Computed values

| crystal | symmetry | case | theory | remark | result | lab value |
|---|---|---|---|---|---|---|
| beta-GaS | P63/mmc | ultrathin sheet, 2 monolayers | DFT (LDA) | - | calculated minimum direct band gap 2.005 eV | bulk GaS (P63/mmc): smallest direct gap = 2.8 eV (298 K, approximate one-photon absorption edge) |
| Zr2S3Se | P3m1 | neutral Se-on-S antisite (site 3 of 3), 24-atom cell, from the pure elements | DFT (r2SCAN) | doubtful: it includes the strain energy of another functional's geometry | energy of formation 0.4 eV | - |
| TaMo3Se8 | Cm | - | rVV10 | - | volume 22 Å³ per atom | - |
| ε-InSe | P-6m2 | ultrathin sheet, 2 monolayers | PET-MAD-S 1.6+D3(BJ) (machine-learned potential) | - | cleaving energy 0.3 J/m2 | - |